DFT results

CdNbVO₆ (space group Amm2, No. 38)
functional: PBEsol
remark: doubtful
hole mass (harmonic mean over directions): 1.978 m_e

HfTiNbSi6 (space group Imm2)
functional: PET-OMat-S (machine-learned potential)
volume: 15.1 Å³ per atom